We ran PBEsol ΔSCF on r2SCAN+rVV10 geometries on a Ni atom (in C3NiO3; bonded to 3 C, and to 3 Al of the surface) of the adsorbed product of the step Ni(CO)4 → Ni(CO)3* + CO* on Al(111) (clean surface) (0.91 nm⁻² coverage) (remark: its lab check passed, but had no case like this; its calibration, in a metal, may not carry over; the product may have lower forms; less sure for a transition metal in a compound) and found that its Ni 2p3/2 core-level binding energy relative to E_F (calibrated against one experimental peak) is 854.87 eV.
We ran RPBE ΔSCF on r2SCAN+rVV10 geometries on a surface Ni atom (bonded to H and 9 Ni, and to N of the adsorbate; 0.2 Å above the adsorbate-free surface's top heavy atom) beside the adsorbed product of the step NH3 → NH2* + H* (NH3 dissociates at a bond to H) on bare Ni(111) (coverage 1.20 per nm²) (remark: its calibration, in a metal, may not carry over; the product may have lower forms; about the mean of a spin-split line) and found that its Ni 2p3/2 core-level binding energy relative to E_F (calibrated against one experimental peak) is 852.22 eV.